First-principles data

Formula & Space group & Functional & Remark & Result \\
\hline
orthorhombic AlInN2(010) [wurtzite (10-10)]/cubic SrSe(100) heterointerface & - & r²SCAN+rVV10 with HSE06 band edges & - & valence band offset Ev(film) − Ev(substrate) 0.282 eV; conduction band offset Ec(film) − Ec(substrate) -0.143 eV \\
cubic CoSi2(110) deposited on hexagonal YSi2(10-10) & - & r²SCAN+rVV10 & - & work of separation W_sep 2.29 J/m2; minimum distance across the interface d_min 2.19 Å; Φ(film) − Φ(substrate) 0.488 eV \\
silver–tungsten interface & - & DFT (r2SCAN) & - & excess energy per unit interface area 2.11 J/m2; ideal work of separation 2.34 J/m2 \\
trigonal NH4NaLi2Lu3Be2F17 & P31c & hybrid DFT (HSE06) & - & computed energy gap 8.91 eV \\
face-centered cubic Pt(111) deposited on hexagonal WN(0001) & - & r²SCAN+rVV10 & - & work of separation W_sep 7.14 J/m2; minimum distance across the interface d_min 2.67 Å; Φ(film) − Φ(substrate) 0.478 eV \\
tetragonal YTi2Rh2 & I4/mmm & DFT (PBEsol) & - & average volume per atom 16.6 Å^3/atom \\
Cd5OS4 & P-4m2 & hybrid DFT (HSE06) & - & computed minimum direct band gap 1.16 eV; computed Eg (with SOC) 1.14 eV \\
Fm-3m KBr(100) on P-3m1 MgBr2(0001) & - & r²SCAN+rVV10 & - & work of separation W_sep 0.170 J/m2; minimum distance across the interface d_min 3.72 Å; interfacial dipole shift 0.0664 eV \\
tetragonal CrO2(100) deposited on bct In(001), lattice match 4 & - & r²SCAN+rVV10 & - & work of separation W_sep 1.74 J/m2; minimum distance across the interface d_min 2.11 Å; Φ(film) − Φ(substrate) 2.52 eV \\
trigonal InGaTeO6 & P321 & DFT (r2SCAN) & - & W_adh with Ag(001) (DFT, r²SCAN) 0.95 J/m2; r2SCAN interface energy with Ag(001) 1.35 J/m2; wetting ratio Wad/2γ with Ag(001) (r²SCAN) 0.48 \\
interface of Ge1−xSnx (x = 0.125) with Si1−xSnx (x = 0.125) on a (110) Ge substrate & - & HSE06 + SOC & - & conduction band offset Ec(second layer) − Ec(first layer) -0.115 eV; valence band offset Ev(first layer) − Ev(second layer) 0.667 eV; computed band gap of the first layer 0.266 eV; computed band gap of the second layer 0.817 eV \\
2D heterostructure MoxW1−xSe2 (x = 0.25)/WS2 & - & r²SCAN+rVV10 with HSE06 band edges & this method failed a lab check: barrier for holes & valence band offset Ev(bottom layer) − Ev(top layer) -0.494 eV \\